Calculated properties

HfFe4Ir (No. 216) | r2SCAN | mean Bader charge on hafnium atoms: 1.67 e | mean Bader charge on iron atoms: -0.09 e | mean Bader charge on iridium atoms: -1.31 e
RaGdMn2O5 (No. 123) | r²SCAN+U | electron occupation of the 5d subshell per gadolinium atom: 1.2 | mean energy of the filled gadolinium 5d states measured from the Fermi level: -4.55 eV | electron occupation of the 4f subshell per gadolinium atom: 7.1 | mean energy of the filled gadolinium 4f states measured from the Fermi level: -4.35 eV | electron occupation of the 3d subshell per manganese atom: 5.1 | mean energy of the filled manganese 3d states measured from the Fermi level: -3.92 eV
AcFeCoB2 (I-4m2) | r2SCAN | electron occupation of the 3d subshell per cobalt atom: 7.8 | mean energy of the filled cobalt 3d states measured from the Fermi level: -2.11 eV | electron occupation of the 2p subshell per boron atom: 2.5 | mean energy of the filled boron 2p states measured from the Fermi level: -3.10 eV
AgIn3Sn2 (Cmmm) | r2SCAN | reflectance at 450 nm: 88 % | reflectance at 550 nm: 87 % | reflectance at 633 nm: 87 % | reflectance at 650 nm: 87 %
NiIrSn2 (Pnnm) | r2SCAN | C_abs/V of a small sphere in water (400–700 nm): 19 μm²/μm³ | C_abs/V of a small sphere in water (700–1350 nm): 6.4 μm²/μm³
Ni5AuZn6 (No. 65) | r2SCAN | imaginary dielectric function ε2 (interband only) at 0.5 eV: 23 | imaginary dielectric function ε2 (interband only) at 0.75 eV: 21 | imaginary dielectric function ε2 (interband only) at 1 eV: 20 | imaginary dielectric function ε2 (interband only) at 1.25 eV: 20 | imaginary dielectric function ε2 (interband only) at 1.5 eV: 18 | imaginary dielectric function ε2 (interband only) at 2 eV: 13
Y2NiF8 (No. 12) | r²SCAN+U | electron effective mass: 11.00 m_e
UV3O10 (No. 2) | r²SCAN+U | elastic stiffness constant C45: 0.1 GPa | elastic stiffness constant C46: -0.4 GPa | elastic stiffness constant C56: 0.9 GPa
Li5BiO5 (No. 12) | r2SCAN | energy above the convex hull: 0.0 meV atom⁻¹ | cohesive energy: 3.99 eV per atom | volumetric mass density: 4.65 g/cc | ΔHf (incl. SOC): -1.729 eV per atom
Ti2FeNi (No. 123) | r2SCAN | distance between the nearest titanium and iron atoms: 2.57 Å | distance between the nearest titanium and nickel atoms: 2.60 Å
KSbO3 (Fd-3m) | r²SCAN + SOC | r2SCAN gap with SOC: 2.15 eV
Co(VO)2(PO4)2 (No. 14) | r²SCAN+U | elastic stiffness constant C46: -3.8 GPa
HgMn5Br12 (No. 12) | r²SCAN+U+rVV10 | saturation magnetization: 0.12 T
C30H39N3O7 (No. 1) | r²SCAN+rVV10 | effective mass of holes in a direction inclined at 16° to [1−10]: 20 m_e
FeAlBr6 (Cm) | HSE06 | calculated smallest valence-to-conduction band separation at the same k-point: 2.80 eV
Cr3TaS8 (No. 166) | r2SCAN | bulk modulus K: 51 GPa
LaIn (No. 51) | r2SCAN | electron occupation of the 5d subshell per lanthanum atom: 2.2 | mean energy of the filled lanthanum 5d states measured from the Fermi level: -1.75 eV | electron occupation of the 4f subshell per lanthanum atom: 0.1 | mean energy of the filled lanthanum 4f states measured from the Fermi level: -1.04 eV | electron occupation of the 5s subshell per indium atom: 1.2 | mean energy of the filled indium 5s states measured from the Fermi level: -5.41 eV
Y2Ni3RhGe4 (P-4m2) | r2SCAN (remark: metallic, and in good metals electrons carry most of the heat) | bulk modulus divided by modulus of rigidity: 2.26 | speed of longitudinal sound waves: 5.33 km/s | shear-wave speed cs: 2.81 km/s | average elastic wave velocity vm: 3.15 km/s | characteristic Debye temperature Θ: 371 K | minimum lattice thermal conductivity κ_min: 0.96 W m-1 K-1
Mn3Sb2 (R-3m) | r2SCAN | g(EF): 0.49 per eV per atom
BiInS2 (C2/m) | r²SCAN+rVV10 | reflectance at 450 nm: 38 % | reflectance at 550 nm: 36 % | reflectance at 633 nm: 34 % | reflectance at 650 nm: 34 %
K2BaPbBi2 (No. 26) | r²SCAN+rVV10 | average volume of potassium atoms by Bader partitioning: 25.4 Å^3 | average volume of barium atoms by Bader partitioning: 32.1 Å^3 | average volume of lead atoms by Bader partitioning: 39.5 Å^3 | average volume of bismuth atoms by Bader partitioning: 58.5 Å^3
Hf4CuSi3 (No. 25) | r2SCAN | copper electric field gradient (Vzz): -2.61 ×10²¹ V/m² | quadrupole asymmetry parameter for copper: 0.33 | absolute value of the nuclear quadrupole coupling constant of copper: 13.9 MHz | highest nuclear quadrupole resonance frequency of copper: 7.08 MHz
MnRhCuZn (I-4m2) | r2SCAN | copper electric field gradient (Vzz): 3.62 ×10²¹ V/m² | quadrupole asymmetry parameter for copper: 0.00 | absolute value of the nuclear quadrupole coupling constant of copper: 19.2 MHz | highest nuclear quadrupole resonance frequency of copper: 9.62 MHz | zinc electric field gradient (Vzz): -0.91 ×10²¹ V/m² | quadrupole asymmetry parameter for zinc: 0.00
K2PaIr3O12 (No. 5) | r2SCAN | Pa 6d projected DOS at the Fermi level (states/eV per Pa atom): 0.017 | Pa 5f projected DOS at the Fermi level (states/eV per Pa atom): 0.037 | Ir 5d projected DOS at the Fermi level (states/eV per Ir atom): 0.55 | O 2p projected DOS at the Fermi level (states/eV per O atom): 0.12